Computed values

| Crystal | Case | Theory | Remark | Result |
|---|---|---|---|---|
| PH adsorbed on the Al/Co-terminated CoAl(110) surface | - | rev-vdW-DF2 | - | Bader charge on the adsorbate (net) -0.68 e; work function change upon adsorption at one adsorbate per 0.91 nm² -0.30 eV; highest unscaled harmonic adsorbate frequency ω_max 2238 1/cm |
| CH2CCHC adsorbed on Sc/Si-terminated ScSi(010) (axes c < a < b) | - | rev-vdW-DF2 | - | Bader charge on the adsorbate (net) -1.99 e; work function change upon adsorption at one adsorbate per 1.16 nm² 0.39 eV; highest unscaled harmonic adsorbate frequency ω_max 3012 1/cm |
| Mo(cyclo[CCHCHCHCH])Cp adsorbed on Mo(321) | - | rev-vdW-DF2 | - | Bader charge on the adsorbate (net) -0.90 e; work function change upon adsorption at one adsorbate per 1.67 nm² -0.55 eV; highest unscaled harmonic adsorbate frequency ω_max 3148 1/cm |
| Ru(tmm)(CO) adsorbed on Ru(10-15) | tmm: trimethylenemethane | rev-vdW-DF2 | - | Bader charge on the adsorbate (net) -0.54 e; work function change upon adsorption at one adsorbate per 1.35 nm² -0.11 eV; highest unscaled harmonic adsorbate frequency ω_max 3062 1/cm |
| BF3 adsorbed on 4H-SiC(0001), with one H on each top Si atom | coverage 1.02 per nm², intact | r2SCAN+rVV10 | - | Bader charge on the adsorbate (net, positive for electron loss) -0.03 e; adsorption-induced vacuum level shift 0.07 eV |
| SiF4 adsorbed on amorphous SiO2 with 4.1 OH per nm² | coverage 0.69 per nm², intact | r2SCAN+rVV10 | one small patch, and a learned potential made the glass; the surface is metastable, as it has a lower form | Bader charge on the adsorbate (net, positive for electron loss) -0.03 e; adsorption-induced vacuum level shift -0.02 eV |
| Si₂H₆ adsorbed on the clean m-HfO₂(1̄11) surface | undissociated, 0.76 molecules/nm² | r2SCAN+rVV10 | at best metastable, as a reacted form is lower in r2SCAN+rVV10; some Bader basins are ill defined | Bader charge on the adsorbate (net, positive for electron loss) 0.18 e |
| atomic H adsorbed on Al-terminated θ-CuAl2(001) precovered with 13.7 O per nm² | 1.46 nm² cell | rev-vdW-DF2 | the surface itself rearranges; the layer rearranges into a lower form than its reference; the layer has a lower arrangement that the search missed; may include a further rebuilding of the surface | Bader charge on the adsorbate (net) -0.58 e; ΔΦ (after minus before adsorption) -0.01 eV; highest unscaled harmonic adsorbate frequency ω_max 1542 1/cm |
| SiBr2N(CH3)2 adsorbed on Si-terminated ZrSi2(021) (axes c < a < b) | - | rev-vdW-DF2 | - | Bader charge on the adsorbate (net) -0.30 e; work function change upon adsorption at one adsorbate per 0.92 nm² -0.56 eV; highest unscaled harmonic adsorbate frequency ω_max 3036 1/cm |
| CH₂N adsorbed on tetragonal MoSi₂(110) with mixed Mo/Si termination | - | rev-vdW-DF2 | - | Bader charge on the adsorbate (net) -1.50 e; work function change upon adsorption at one adsorbate per 1.25 nm² -0.14 eV; highest unscaled harmonic adsorbate frequency ω_max 3079 1/cm |
| Mo(HN(CH3)2)(N(CH3)2)3(NH2) adsorbed on Mo/N-terminated β-Mo2N(001) | - | rev-vdW-DF2 | - | Bader charge on the adsorbate (net) -0.93 e; work function change upon adsorption at one adsorbate per 1.62 nm² -1.46 eV; highest unscaled harmonic adsorbate frequency ω_max 3417 1/cm |
| atomic Al adsorbed on Al/Ni-terminated NiAl(110) precovered with 10.7 O per nm² | A = 0.94 nm² | rev-vdW-DF2 | - | Bader charge on the adsorbate (net) 2.44 e; ΔΦ (after minus before adsorption) -0.72 eV; highest unscaled harmonic adsorbate frequency ω_max 462 1/cm |